Calculated properties

Task: estimate the harmonic transition-state theory on optB88-vdW//rev-vdW-DF2 result for HCHO* dissociation into HCO* + H* on the Ir(111) surface at an acac coverage of 3.1 nm⁻² (1.61 nm² cell, acac: acetylacetonate) (remark: the same calculation in rev-vdW-DF2 missed its lab check on clean surfaces' barriers; the layer rearranges into a higher form than its reference, and a lower one may exist; the layer has a lower arrangement that the search missed; the search may have missed a lower arrangement of the layer; the saddle is mainly another motion than the bond's breaking).
Answer: log10 k_fwd (s⁻¹) at 200 °C 11.7, log10 k_fwd (s⁻¹) at 300 °C 11.9 and log10 k_fwd (s⁻¹) at 400 °C 12.0

Task: estimate the harmonic transition-state theory on RPBE//rev-vdW-DF2 result for the surface reaction HCOOH* → COOH* + H* on the (110) face of molybdenum with 1.1 preadsorbed C6H5CH3 per nm² (periodic surface cell of 1.75 square nanometres) (remark: the barrier may be too high, as the path starts above the reactants' lowest state).
Answer: log10 k_fwd (s⁻¹) at 200 °C 12.5, log10 k_fwd (s⁻¹) at 300 °C 12.7, log10 k_fwd (s⁻¹) at 400 °C 12.8 and log10 of the reverse reaction rate per site in s⁻¹ at unit coverages and 300 °C 6.3

Task: estimate the harmonic transition-state theory on optB88-vdW//rev-vdW-DF2 result for the decomposition of surface-bound CH3CH2OH to surface-bound CH2CH2OH and H on Ru(0001) with 2.9 coadsorbed PF3 per nm² (periodic surface cell of 1.02 square nanometres) (remark: the same calculation in rev-vdW-DF2 missed its lab check on clean surfaces' barriers).
Answer: log10 k_fwd (s⁻¹) at 200 °C 5.9, log10 k_fwd (s⁻¹) at 300 °C 7.0, log10 k_fwd (s⁻¹) at 400 °C 7.8 and log10 of the reverse reaction rate per site in s⁻¹ at unit coverages and 300 °C 6.6